NbAt2Cl2 in Immm
functional: r²SCAN+rVV10
calculated bandgap energy: 1.08 eV

C₆H₁₀CoN₂O₈ in C2/c
functional: r²SCAN+U+rVV10
modulus of the cobalt nuclear quadrupole coupling e²Qq/h: 151 MHz
highest-frequency Co NQR line: 32.3 MHz

Cd1 K4 Np3 O12 in Im-3m
functional: r²SCAN shifted to the HSE06 gap
long-wavelength refractive index: 2.04
optical dielectric constant: 4.15
refractive index at 589 nm: 2.10
Abbe number: 23
E_onset (direct absorption, α = 1/μm): 4.26 eV
calculated optical absorption onset relative to Eg: 0.83 eV

Th2S3 in Pnma
functional: r2SCAN meta-GGA
magnetization: 0.030 T
degree of spin polarisation at the Fermi energy: -22 %

Ba1 Co1 La8 O26 Si6 in P1
functional: r²SCAN+U
mean net atomic charge of Ba from Bader analysis: 1.60 e
mean net atomic charge of La from Bader analysis: 2.22 e
mean net atomic charge of Co from Bader analysis: 1.46 e
mean net atomic charge of Si from Bader analysis: 3.30 e
mean net atomic charge of O from Bader analysis: -1.56 e

NiPt in Cmcm
functional: r2SCAN meta-GGA
magnetic moment: 0.67 μB per atom
experiment: NiPt (disordered, Fm-3m): saturation moment per atom = 0.25 μB (disordered, vibrating sample magnetometer)

Au2 Ga2 Sn1 in P6₃/mmc
functional: r2SCAN meta-GGA
⟨V_Bader⟩(Au): 24.3 Å³
⟨V_Bader⟩(Ga): 16.2 Å³
⟨V_Bader⟩(Sn): 20.8 Å³

Ga1 Ir1 Pd1 Ti1 in I-4m2
functional: r2SCAN meta-GGA
position of the reflectivity dip: 540 nm
R at the reflectance dip: 50 %

Ir1 La1 O6 Sr2 in C2/m
functional: r2SCAN meta-GGA
maximum sphere-projected spin moment: 0.83 μB

beta-CdP₂ in P4₃2₁2
functional: r2SCAN meta-GGA
stiffness matrix element C11: 90.3 GPa
stiffness matrix element C12: 45.6 GPa
stiffness matrix element C13: 45.9 GPa
stiffness matrix element C33: 106 GPa
stiffness matrix element C44: 31.0 GPa
stiffness matrix element C66: 41.4 GPa

Ba1 O8 Tc2 in C2/m
functional: r2SCAN meta-GGA
energy above the ground-state hull: 0.0 meV per atom
energy of cohesion: 5.36 eV/atom
density ρ: 4.24 g cm⁻³

CaSnBi in Cmcm
functional: r²SCAN+rVV10
plasma energy ħω_p: 5.70 eV
Fermi velocity vF (rms): 8.61 ×10⁵ m/s
resistivity–mean free path product (ρλ): 14.3 ×10⁻¹⁶ Ω m²
lowest plasma frequency ωp: 5.21 eV
max. plasma freq.: 6.54 eV
best-axis ρλ: 11.6 ×10⁻¹⁶ Ω m²